GGA-PBEsol run on B₂CSe in #122 (remark: doubtful) finished: ε∞ (isotropic average) = 8.867, directionally averaged long-wavelength refractive index = 2.978
TM run on TaZrCo₄Si₄ in #65 finished: ΔEf = -0.8 eV per atom
r²SCAN run on Li₃PTeSe₃ in #8, (100) biaxial strain, ε∥ = +1.5%, ε⊥ = 0 (remark: without LO-TO splitting) finished: highest Γ-point phonon frequency = 418 cm^-1
GGA-PBEsol run on CdHg2Mn2O5 in R3m finished: mean atomic volume = 15 Å³/atom